Calculated properties

Compound  Space group  System  Method  Remark  Result
SnIn2Ti5  I4/mmm, tetragonal  (100) surface plane, d_slab = 6.2 Å  DFT-r2SCAN  -  work function φ 4.22 eV
TaW3Se6Te2  P-6m2  neutral Te vacancy, 36-atom cell, from the pure elements  DFT-HSE06  doubtful: it includes the strain energy of another functional's geometry  defect formation energy 2.44 eV
Ba2MgAl2As4  C2/m  (010) surface, 4.0 Å film  HSE12  -  conduction band minimum below the vacuum level 2.00 eV
H2MnOCl2  Pnma, orthorhombic  -  HSE12  -  theoretical band gap 5.65 eV
Bi2In2Au3  C2/m, monoclinic  -  mBEEF  -  DOS within ~0.2 eV of E_F 0.382 states/eV per atom
Hg3CdSe2Te2  R3m, rhombohedral  (11-20) surface plane, d_slab = 11.2 Å  HSE12  -  ionisation energy 5.72 eV
In4AuNi2  -  (10-11)-oriented film, ca. 7 Å thick, in the ordered crystal's own setting, outermost In sites occupied by Bi  DFT-HSE06  -  theoretical band gap 0.00 eV
SnZnCs2Se4  I-42m, tetragonal  -  DFT-PBEsol  -  elastic stiffness c33 78.02 GPa; elastic stiffness c44 9.43 GPa; highest zone-center phonon frequency of the computed cell 242.8 cm⁻¹; ν (Hill average) 0.274; longitudinal sound speed in the polycrystalline material 2.699 km/s; shear sound speed (polycrystalline) 1.506 km/s
Mo2Cu3O9  P-1, triclinic  H_O defect (site 3 of 9), 1 in every 18 substituted  DFT-r2SCAN  -  maximum local spin moment 0.618 μB
K2RbBr3  P-3m1, trigonal  -  DFT-r2SCAN  -  hole eff. mass (directional harmonic avg.) 1.457 m_0
CoPSe  P2_1/c, monoclinic  (100) surface plane, d_slab = 16.6 Å  DFT-HSE06  -  theoretical direct band gap 1.409 eV
Al2AgLiSe4  I-4, tetragonal  Cd_Ag defect, 1 in every 4 substituted  DFT-HSE06  -  theoretical largest energy gap near the Fermi level 2.675 eV; theoretical E_LUMO − E_HOMO 0.000 eV
CdLaCsTe3  Cmcm, orthorhombic  neutral V_Cd defect, supercell size: 36 atoms, reference: pure elements  AM05  doubtful: it includes the strain energy of another functional's geometry  defect formation energy 2.08 eV
La2HfO5  Cmcm  Y substituting for La, 1 in 8  DFT-r2SCAN  -  substitutional energy -0.37 eV
SnGe15  Amm2, orthorhombic  neutral V_Ge defect (site 7 of 11), 32-site supercell  DFT-r2SCAN  -  mean radial displacement of the defect's first coordination shell (positive outward) -0.593 Å; max. displacement of host atoms 2.132 Å
Zn4HfSc3  P4/mmm, tetragonal  neutral V_Sc defect (site 1 of 2), 32-site supercell  DFT-PBEsol  -  DOS within ~0.4 eV of E_F 0.845 states/eV per atom
SnAlTi6  P-3m1, trigonal  -  DFT-HSE06  -  volume per atom 17.1 Å³ per atom
V3Zr3C  Fd-3m, cubic  N_C defect, 1 in every 4 substituted  DFT-HSE06  -  DOS within ~0.4 eV of E_F 0.879 states/eV per atom
AlAg  Pmmn, orthorhombic  (001) surface plane, d_slab = 18.9 Å  EAM (force field)  -  surface energy per unit area 1.20 J m⁻²
L12 Al3Yb  -  (311) surface plane, d_slab = 7.6 Å  DFT-PBEsol  -  work function φ 3.53 eV
Al3In3P2As3Sb  Pmm2  -  LAK  -  hole eff. mass (directional harmonic avg.) 0.316 m_0
Cd3Mg2Se2Te3  Cm, monoclinic  (010) surface plane, d_slab = 4.5 Å  BEEF-vdW  doubtful: it includes the strain energy of another functional's geometry  surface energy per unit area 0.28 J m⁻²
ZnMn4N3  P6_3/mmc, hexagonal  -  DFT-PBEsol  -  DOS within ~0.4 eV of E_F 0.608 states/eV per atom; DOS spin polarization near E_F -20.54 %; maximum local spin moment 2.251 μB
YCaSeS  R3m, rhombohedral  neutral Y_i defect, 28-site supercell  DFT-PBEsol  -  DOS within ~0.4 eV of E_F 0.348 states/eV per atom